Calculated properties

Formula; Space group; Method; Result
SmRbSe2; R-3m, rhombohedral; r2SCAN+rVV10; "4p orbital population per Rb atom (occupied states) 6.0; rubidium 4p band centre (filled states only, valence band top at zero) -10.38 eV; 5d orbital population per Sm atom (occupied states) 1.8; 4p orbital population per Se atom (occupied states) 4.9; selenium 4p band centre (filled states only, valence band top at zero) -1.42 eV"
AlCo4Y; P-6m2, hexagonal; r²SCAN; "4d orbital population per Y atom (occupied states) 2.3; occupied Y 4d band center relative to the Fermi level -2.56 eV; 3d orbital population per Co atom (occupied states) 7.8; occupied Co 3d band center relative to the Fermi level -2.54 eV; 3p orbital population per Al atom (occupied states) 2.5; occupied Al 3p band center relative to the Fermi level -3.34 eV"
AgCeSi2; Cmcm, orthorhombic; r²SCAN; "3p orbital population per Si atom (occupied states) 2.9; occupied Si 3p band center relative to the Fermi level -3.58 eV"
SrYb2(PO4)2·2H2O; C2/m, monoclinic; r²SCAN; "3p orbital population per P atom (occupied states) 1.0; occupied P 3p band center relative to the Fermi level -9.36 eV; 2p orbital population per O atom (occupied states) 4.8; occupied O 2p band center relative to the Fermi level -7.27 eV"